Simulation summary

Li4MgGe (P-3m1), (10-12) surface by DFT (r2SCAN) → surface energy 0.5 J m-2
(1 1 2̄)-oriented monoclinic IrNi₅ surface (C2/m) by DFT (r2SCAN) → surface energy 2.1 J m-2
(1 0 1)-oriented monoclinic V₃LaO₉ surface (P2₁/m) by DFT (r2SCAN) → surface energy 0.5 J m-2
(0 0 1)-oriented orthorhombic Re₃NbTa₄ surface (Pmmm) by DFT (r2SCAN) → surface energy 3.0 J m-2
(0 0 1)-oriented orthorhombic VRb₂O₃ surface (Cmcm) by DFT (r2SCAN) → surface energy 0.4 J m-2
(1 1̄ 0)-oriented triclinic Mo₅Cu₄O₁₇ surface (P1̄) by DFT (r2SCAN) → surface energy 0.4 J m-2
(1 0 0)-oriented cubic VMg₆O₈ surface (Fm3̄m) by DFT (r2SCAN) → surface energy 1.0 J m-2
(0 0 1)-oriented tetragonal TiBaN₂ surface (P4/nmm) by DFT (r2SCAN) → surface energy 0.4 J m-2
(101̄0)-oriented hexagonal Fe₂W surface (P6₃/mmc) by DFT (r2SCAN) → surface energy 3.0 J m-2
Fe5Ga2Si (C2/m), (100) surface by DFT (r2SCAN) → surface energy 1.6 J m-2
(011̄2)-oriented trigonal Ti₂ScN₃ surface (P3̄m1) by DFT (r2SCAN) → surface energy 1.5 J m-2
(0 2 1)-oriented triclinic NaC₆H₃O₄N₂·2H₂O surface (P1̄) by DFT (r2SCAN) → surface energy 0.2 J m-2
Mn2FeB2 (Cmmm), (101) surface by DFT (r2SCAN) → surface energy 2.5 J m-2
(213̄0)-oriented hexagonal FeSc₆As₂ surface (P6̄2m), no spin by DFT (PBEsol) → surface energy 1.2 J m-2
(0001)-oriented trigonal Co₃MnGe₂ surface (P3̄m1) by DFT (r2SCAN) → surface energy 1.4 J m-2
(1 0 0)-oriented chalcopyrite SnMgAs₂ surface (I4̄2d) by DFT (r2SCAN) → surface energy 0.7 J m-2
(1 0 1)-oriented orthorhombic AlMo₅V₆ surface (Immm) by DFT (r2SCAN) → surface energy 2.9 J m-2
ThSi2 (P6/mmm), (11-20) surface by DFT (r2SCAN) → surface energy 1.0 J m-2
Te3Se (C2/m), (112) surface by r²SCAN+rVV10 (remark: perhaps lowered by a distortion) → surface energy 0.3 J m-2
(101̄0)-oriented hexagonal CrSr₃N₃ surface (P6₃/m), no spin by DFT (r2SCAN) → surface energy 0.8 J m-2
(1 0 3)-oriented tetragonal Co₃Fe₂ surface (I4/mmm) by DFT (r2SCAN) → surface energy 2.9 J m-2
(1 3 0)-oriented orthorhombic NiMg₂La surface (Cmcm), no spin by r²SCAN+rVV10 → surface energy 1.1 J m-2
(2 1 0)-oriented orthorhombic potassium tetraselenotungstate surface (Pnma) by r²SCAN+rVV10 → surface energy 0.2 J m-2
TbPO4 (P21/c), (031) surface by DFT (r2SCAN) → surface energy 0.8 J m-2